Computed values

Compound	Symmetry	Case	Theory	Remark	Result
ZnInGaO4	R3m	Ir on In's site, ordered model, neutral, 1e20 defects/cm³	HSE06 (partly with r2SCAN force constants) + T-matrix and Boltzmann transport	the same calculation in r2SCAN missed its lab check; the real, disordered material conducts heat much less well	average phonon-defect scattering rate at 0.5 THz due to the mass difference only 0.0070 ns⁻¹; average phonon-defect scattering rate at 1 THz due to the mass difference only 0.13 ns⁻¹; average phonon-defect scattering rate at 1.5 THz due to the mass difference only 0.87 ns⁻¹; average phonon-defect scattering rate at 2 THz due to the mass difference only 6.4 ns⁻¹; average phonon-defect scattering rate at 3 THz due to the mass difference only 16 ns⁻¹; average phonon-defect scattering rate at 4 THz due to the mass difference only 32 ns⁻¹
rock-salt magnesia	-	Cu_Mg defect, neutral charge state, 1 unpaired electron, defect concentration 1 × 10²⁰ cm⁻³	r2SCAN + T-matrix and Boltzmann transport	this method missed its lab check; leaves out scattering by the defect's spin or reorientation	average phonon-defect scattering rate at 2 THz due to the mass difference only 0.28 ns⁻¹; average phonon-defect scattering rate at 3 THz due to the mass difference only 2.0 ns⁻¹; average phonon-defect scattering rate at 4 THz due to the mass difference only 12 ns⁻¹; average phonon-defect scattering rate at 6 THz due to the mass difference only 170 ns⁻¹; average phonon-defect scattering rate at 8 THz due to the mass difference only 38 ns⁻¹; average phonon-defect scattering rate at 12 THz due to the mass difference only 18 ns⁻¹